Y4GeO8 (Pnma) | DFT-r2SCAN | mean Bader effective charge QB of Y: 2.23 e | mean Bader effective charge QB of Ge: 2.39 e | mean Bader effective charge QB of O: -1.42 e
FeCo3 (I4/mmm) | DFT-r2SCAN | mean Bader effective charge QB of Fe: 0.26 e | mean Bader effective charge QB of Co: -0.09 e
Sr3Cu2Ga9 (Immm) | DFT-r2SCAN | density of states at the Fermi level: 0.27 per eV per atom
ZnSnSbAs (Cc) | r²SCAN+rVV10 | volume: 27.9 Å³ per atom
LiAlTeSe (Cc) | r²SCAN+rVV10 | mean Bader atomic volume of lithium: 4.0 Å³ | mean Bader atomic volume of aluminum: 7.2 Å³ | mean Bader atomic volume of tellurium: 50.8 Å³ | mean Bader atomic volume of selenium: 42.6 Å³
Na8As2Po (Immm) | DFT-HSE06 | theoretical smallest valence-to-conduction band separation at the same k-point: 0.74 eV | theoretical band gap with SOC: 0.66 eV | theoretical minimum direct band gap with spin-orbit coupling: 0.66 eV
GaO (Imm2) | DFT-r2SCAN | stiffness coefficient c44: 38.5 GPa | stiffness coefficient c55: 62.9 GPa | stiffness coefficient c66: 29.0 GPa
RbPb2NpI8 (P2/m) | r²SCAN+U | mean Bader effective charge QB of Rb: 0.83 e | mean Bader effective charge QB of Pb: 1.06 e | mean Bader effective charge QB of Np: 1.86 e | mean Bader effective charge QB of I: -0.60 e